Task: estimate the HSE06 hybrid DFT result for potassium incorporated on the titanium sublattice in Ti<sub>2</sub>C [No. 141] (1 in 16) (remark: doubtful: it includes the strain energy of another functional's geometry).
Answer: substitutional energy 6.59 eV

Q: What does PET-MAD-S 1.6 (machine-learned potential) give for magnesium incorporated on the titanium sublattice in TiCoNi<sub>2</sub>Al<sub>4</sub> [No. 123] (1 in 4)?
A: The substitutional energy is 0.95 eV.

Task: estimate the DFT (PBEsol) result for gold incorporated on the copper sublattice in CaCu<sub>2</sub>Ga<sub>3</sub> [No. 191] (1 in 12).
Answer: substitutional energy -0.28 eV

Q: What does rMS-RPBEl give for tin incorporated on the aluminum sublattice in Ta<sub>5</sub>AlSi<sub>2</sub> [No. 69] (1 in 4) (remark: doubtful: it includes the strain energy of another functional's geometry)?
A: The substitutional energy is 0.60 eV.

Task: estimate the r2SCAN meta-GGA result for rhodium incorporated on the nickel sublattice in Ni<sub>3</sub>Si [No. 221] (1 in 24).
Answer: substitutional energy 0.21 eV

Task: estimate the DFT-LDA result for palladium incorporated on the platinum sublattice (next to 3 Al and 6 Hf) in HfPtAl [No. 189] (1 in 9) (remark: doubtful: it includes the strain energy of another functional's geometry).
Answer: substitutional energy 0.87 eV

Task: estimate the r2SCAN meta-GGA result for gold incorporated on the palladium sublattice in Mg<sub>2</sub>YPd [No. 63] (1 in 6).
Answer: substitutional energy -0.05 eV

Task: estimate the HSE06 hybrid DFT result for silicon incorporated on the phosphorus sublattice in GaAl<sub>4</sub>P<sub>4</sub>As [No. 82] (1 in 16) (remark: doubtful: it includes the strain energy of another functional's geometry).
Answer: substitutional energy 3.02 eV